Simulation summary

Q: What does DFT (r2SCAN) give for orthorhombic LaInHgS3 in Cmcm (-1% axial strain in the [100] direction)?
A: The volume is 28.2 Å³/atom.

Q: What does GAM give for trigonal Ga2Al4AsBi5 in P3m1?
A: The volume is 33.6 Å³/atom.

Q: What does HSE06+BSE give for monoclinic C3H9ClSi in P21/m ([001]–[010] shear strain: +5.4%)?
A: The binding energy of the lowest direct exciton is 1.542 eV, the energy of the lowest bright exciton is 6.092 eV and the refractive index at 589 nm with excitons is 1.668.

Q: What does DFT (r2SCAN) give for monoclinic MgSn5Te6 in C2/m?
A: The hole mass (harmonic mean over directions) is 0.102 m_e.

Task: estimate the OFR2 result for monoclinic VMoSe3Te in Cm (remark: doubtful: it includes the strain energy of another functional's geometry).
Answer: formation energy -0.60 eV/atom

Q: What does DFT (LDA) give for monoclinic Hg2TlAlCl4 in Cm?
A: The hole mass (harmonic mean over directions) is 0.196 m_e.

Task: estimate the DFT (PBEsol) result for CuMoO4 in Cmcm (+1.6% uniaxial strain along [100]).
Answer: largest spin moment on one atom 0.609 μB, energy relative to the unstrained cell 1.548 meV/atom and uniaxial stress, positive in tension 2.538 GPa

Task: estimate the r²SCAN+D3(BJ) result for monoclinic Bi2TeSeS in C2/m.
Answer: calculated smallest direct gap 0.453 eV

Task: estimate the PET-OMat-S (machine-learned potential) result for monoclinic Mg2RhAu3Zn10 in Cm.
Answer: volume 16.3 Å³/atom

Task: estimate the mBEEF result for tetragonal Mg8Al in I4/mmm.
Answer: formation energy 0.02 eV/atom

Q: What does SevenNet-0 (machine-learned potential) give for monoclinic ordered Al0.25Ga0.75P0.5As0.5 in Cm?
A: The volume is 22.1 Å³/atom.

Task: estimate the WC result for tetragonal ScHfBi in P4/nmm.
Answer: calculated band gap 0.00 eV